1. amorphous InGaZnO4 of low density (4.75 g/cm³), O atom (bonded to 2 In and 1 Ga; 3.15 Å from the defect) at an O vacancy holding one H (charge -1; as H on metal; the missing O was bonded to 3 In; nearest metals In at 2.0 Å, In at 2.2 Å, In at 2.3 Å, Ga at 3.2 Å and Zn at 3.6 Å): r2SCAN meta-GGA (remark: not checked against measurements; a learned potential made the glass; it may ionize in a larger cell; metals trap two of the electrons, and in HSE06 such forms are almost never as stable as charge +1; without the cell's charged background, about 0.2 eV higher per unit of positive charge; with the core hole its sign may differ) initial-state O 1s binding-energy shift (relative to its element's mean in the defect-free film) -0.48 eV, initial-state O 1s binding-energy shift (relative to the same atom without the defect) 0.07 eV